Calculated properties

Crystal & Symmetry & Theory & Highest electromechanical coupling k² in the thickness-shear mode [%] & Largest thin-film piezoelectric coefficient e$_{31}$,f [C/m2] & Highest piezoelectric harvester figure of merit [GPa] \\
\hline
Nb2MoO8 & P1 & r²SCAN & 7.5 & 0.69 & 4.2 \\
CaVSi$_{4}$O$_{11}$ & Pna2$_{1}$, no. 33 & r²SCAN+U and HSE06 & 0.3 & 0.05 & 0.06 \\
SrTeSe$_{2}$ & Pm, no. 6 & r²SCAN+rVV10 and r²SCAN & 10.6 & 1.11 & 3.4 \\
HoNiSb & F$\bar{4}$3m, no. 216 & r²SCAN & 1.2 & 0.41 & 0.95 \\